Calculated properties

crystal	case	theory	remark	result
amorphous gallium-zinc oxide (5:1 Ga:Zn)	O atom (bonded to 2 Ga and 1 Zn; 3.53 Å from the defect) at an O vacancy holding one H (charge -1; as H on metal; the missing O was bonded to 2 Ga and 1 Zn; nearest metals Ga at 1.6 Å, Ga at 1.6 Å, Zn at 2.3 Å, Ga at 2.9 Å and Ga at 3.1 Å)	r2SCAN	such values missed their lab check; a learned potential made the glass; metals trap two of the electrons; the sign means little, as η is near 1	nuclear quadrupole coupling constant C_Q of ¹⁷O 4.84 MHz; asymmetry parameter of the nuclear quadrupole interaction 0.94
amorphous In-Ga-Zn-O (In:Ga:Zn = 2:3:1)	O atom (bonded to 3 Ga at 1.85 to 1.91 Å), defect-free, quenched sample 5	r2SCAN with semicore states	such values missed their lab check; a learned potential made the glass	nuclear quadrupole coupling constant C_Q of ¹⁷O 4.88 MHz